{"compound": "Zn3Se2Te", "space_group": "No. 164", "method": "PET-OMat-S (machine-learned potential)", "min. optical phonon freq. at Γ (imag. as negative) [1/cm]": -51.36}
{"compound": "thallium bromide (TlBr)", "system": "2D slab", "method": "DFT (r2SCAN)", "electron affinity (EA) [eV]": 2.3}
{"compound": "NbMnN", "space_group": "No. 109", "system": "+2% biaxial strain in the (001) plane", "method": "DFT (PBEsol)", "mean atomic volume [A^3/atom]": 12}
{"compound": "Hf2TiSnS8", "system": "2D slab, +1% uniaxial strain in its plane, at right angles to a shortest lattice vector", "method": "HSEsol", "computed direct gap Eg,dir [eV]": 1.741}
{"compound": "ordered Cd0.2Zn0.8S", "space_group": "No. 156", "method": "DFT (PBE)", "electron effective mass [m₀]": 0.20}
{"compound": "Zr2As2S", "space_group": "No. 194", "method": "DFT (PBEsol)", "formation enthalpy [eV atom⁻¹]": -0.9}
{"compound": "Cs2VF5", "space_group": "No. 63", "method": "DFT (r2SCAN)", "maximum local spin moment [μ_B]": 1.840}
{"compound": "Mo2CoS4", "space_group": "No. 12", "method": "GFN1-xTB (tight binding)", "density of states within about 0.2 eV of the Fermi energy [states/eV per atom]": 0.753}